Simulation summary

Crystal	Symmetry	Method	Remark	Mixing energy relative to GeO2 and WO2 in the P42/mnm structure [meV atom⁻¹]
WGe3O8	Immm	PET-OMAD-S (machine-learned potential)	doubtful: the cell and its end members may not have kept one structure	90.61
W3GeO8	Immm	LDA	doubtful: it includes the strain energy of another functional's geometry	90.94